First-principles data

When AlLa3O (Pm-3m) (sheared by +1.12% between the [110] and [001] axes) is calculated with LAK, the density of electronic states g(E) within roughly 0.2 eV on either side of the Fermi level is 0.586 states/eV per atom, the E_strain is 0.376 meV per atom and the tangential stress is 0.416 GPa.
When Ba3LaN4 (I4/mmm) is calculated with optB86b-vdW, the density of electronic states g(E) within roughly 0.2 eV on either side of the Fermi level is 0.424 states/eV per atom.
We ran AM05 on Zr2AgCd (P4/mmm) (on the lattice of Zr2AgZn) (remark: doubtful) and found that its density of electronic states g(E) within roughly 0.2 eV on either side of the Fermi level is 0.970 states/eV per atom.
We ran SCAN on Y2CuGa (Fm-3m) and found that its density of electronic states g(E) within roughly 0.2 eV on either side of the Fermi level is 0.604 states/eV per atom and its average Fermi velocity is 3.449 10⁵ m/s.